DFT results

HSE06 hybrid DFT predicts that a neutral Ti-on-Al antisite (next to 8 Al, 2 Ti and 2 W) in TiNb2WAl12 (space group Cmm2) (48-atom cell) has a density of states within about 0.4 eV of the Fermi level of 0.158 states/eV per atom. SOGGA gives the Va_Ca^0 defect (next to 3 Ca, 12 Ni and 1 Y) in Ca3YNi8 (space group Cm, monoclinic) (simulation box of 36 atoms) (remark: doubtful: the average over energy may be far from the value at the Fermi level itself, and can even change the other way) a density of states within about 0.4 eV of the Fermi level of 0.886 states/eV per atom.